Within rigid-ion Morse (force field), GeSi2O6 [C2] (-3% uniaxial strain along [100]) is found to have an atomic volume of 13.5 Å3/atom. Within rigid-ion Morse (force field), BaSrTi2O6 [Pmm2] (under uniaxial strain of +1.5% in the [100] direction) (remark: doubtful) is found to have an atomic volume of 12.5 Å3/atom. Within r2SCAN, GeSi3C3Sn [P3m1] is found to have an atomic volume of 14.1 Å3/atom. ordered RuGe0.25Si0.75 [Pm] was studied in PBE, where its atomic volume equals 14.0 Å3/atom.